Computed values

| Crystal | System | Method | Remark | Smallest-magnitude principal component of A(²⁷Al) [MHz] | Principal ²⁷Al hyperfine coupling of second-largest magnitude [MHz] | ²⁷Al principal hyperfine constant A_ii (largest in magnitude) [MHz] |
|---|---|---|---|---|---|---|
| corundum (Al2O3) | N on the O site complexed with C on the O site, charge +2, spin 1/2, about C1 symmetry, nucleus: Al with 4 O at 1.78 to 2.06 Å, 1 N at 1.97 Å and 1 C at 2.14 Å, 2.14 Å from the atom with the most spin | hybrid DFT (HSE06) | the isotropic part lacks core polarization | 3.26 | -9.38 | -10.4 |